{"compound": "thallium(I) phosphate (Tl3PO4)", "space_group": "P63", "system": "substitutional Ge on the P site, 1 of 4 replaced", "method": "r2SCAN+SOC", "substitutional energy [eV]": 4.64}
{"compound": "S3 Se2 Y6", "space_group": "C2/m", "system": "substitutional Hf on the Y site (next to 6 S), 1 of 18 replaced", "method": "r2SCAN", "substitutional energy [eV]": 2.29}
{"compound": "Bi2Te3-type indium(III) telluride", "space_group": "R-3m", "system": "substitutional Sb on the Te site (6-fold site), 1 of 21 replaced", "method": "HSE06+D3(BJ)", "substitutional energy [eV]": 0.95}
{"compound": "Co8 Sc3 Sn1", "space_group": "P3m1", "system": "substitutional Ru on the Co site (site 1 of 4), 1 of 24 replaced", "method": "PBEsol", "substitutional energy [eV]": -0.03}
{"compound": "ikunolite (Bi4S3)", "space_group": "R-3m", "system": "substitutional P on the S site (6-fold site), 1 of 12 replaced", "method": "vdW-DF2", "remark": "doubtful: it includes the strain energy of another functional's geometry", "substitutional energy [eV]": 1.46}
{"compound": "Al3 B2 Fe4", "space_group": "P4/mmm", "system": "substitutional Sn on the Al site (next to 2 Al, 4 B and 8 Fe), 1 of 12 replaced", "method": "PET-OMat-S (machine-learned potential)", "substitutional energy [eV]": 3.18}
{"compound": "Pd5 Si1", "space_group": "Cmcm", "system": "substitutional Sb on the Si site, 1 of 6 replaced", "method": "r2SCAN+rVV10", "substitutional energy [eV]": 1.24}
{"compound": "Co1 Ni6 Ru1 Si8", "space_group": "Pm", "system": "substitutional Ge on the Si site (site 7 of 8), 1 of 16 replaced", "method": "PET-OMat-S (machine-learned potential)", "substitutional energy [eV]": 0.55}
{"compound": "MgCdSTe", "space_group": "I212121", "system": "As substituting for S, 1 in 8", "method": "PBEsol", "substitutional energy [eV]": 2.50}
{"compound": "Hf1 N1 Zr2", "space_group": "R-3m", "system": "substitutional O on the N site, 1 of 7 replaced", "method": "PBEsol", "substitutional energy [eV]": -1.51}
{"compound": "Ag1 Al4", "space_group": "I4/mmm", "system": "substitutional Pd on the Ag site, 1 of 5 replaced", "method": "r2SCAN", "substitutional energy [eV]": -1.68}
{"compound": "Cs2 H4 Pt1", "space_group": "P42/mnm", "system": "substitutional Ag on the Pt site, 1 of 4 replaced", "method": "PBEsol", "substitutional energy [eV]": 2.88}
{"compound": "Mo1 Nb1 S3 Se1", "space_group": "P1", "system": "substitutional Sb on the Se site, 1 of 6 replaced", "method": "rev-vdW-DF2", "remark": "doubtful: it includes the strain energy of another functional's geometry", "substitutional energy [eV]": 1.58}
{"compound": "O6 Ra2 Sb1 Sc1", "space_group": "Fm-3m", "system": "substitutional Mg on the Sc site, 1 of 4 replaced", "method": "r2SCAN", "substitutional energy [eV]": 4.86}
{"compound": "In2S3", "space_group": "R-3c", "system": "Te substituting for In, 1 in 16", "method": "HSE06", "substitutional energy [eV]": 3.61}
{"compound": "ordered Ga2.5Al0.5N2P", "space_group": "R3", "system": "substitutional B on the Ga site (next to 4 N), 1 of 10 replaced", "method": "r2SCAN", "substitutional energy [eV]": 3.02}
{"compound": "Ir1 Si1 Ti1", "space_group": "P31m", "system": "substitutional Mn on the Ti site, 1 of 9 replaced", "method": "r2SCAN", "substitutional energy [eV]": 1.31}
{"compound": "Cu2 V3", "space_group": "I4/mmm", "system": "substitutional Pd on the Cu site, 1 of 10 replaced", "method": "PBEsol", "substitutional energy [eV]": -0.68}
{"compound": "ordered Sn0.4Si0.6", "space_group": "Cm", "system": "substitutional In on the Sn site (site 1 of 4), 1 of 12 replaced", "method": "r2SCAN+SOC", "remark": "doubtful: it includes the strain energy of another functional's geometry", "substitutional energy [eV]": 0.16}
{"compound": "Al4 B1 Ga3 N8", "space_group": "Cm", "system": "substitutional In on the Ga site (site 2 of 2), 1 of 12 replaced", "method": "r2SCAN", "remark": "doubtful: the cell isn't fully relaxed", "substitutional energy [eV]": 1.99}
{"compound": "Ag1 C1 N1 O1", "space_group": "P21/m", "system": "substitutional Ge on the N site, 1 of 8 replaced", "method": "rVV10", "substitutional energy [eV]": 2.17}
{"compound": "FeAs4", "space_group": "C2/m", "system": "C substituting for As (next to 3 As and 1 Fe), 1 in 24", "method": "r2SCAN+rVV10", "substitutional energy [eV]": 3.18}
{"compound": "Ag1 Al4 Co2", "space_group": "R3m", "system": "substitutional Fe on the Co site (3-fold site), 1 of 8 replaced", "method": "PBEsol", "substitutional energy [eV]": 0.08}
{"compound": "Au1 Co2 Si4", "space_group": "R-3m", "system": "substitutional Ga on the Si site (10-fold site), 1 of 16 replaced", "method": "MS2", "remark": "doubtful: it includes the strain energy of another functional's geometry", "substitutional energy [eV]": 0.43}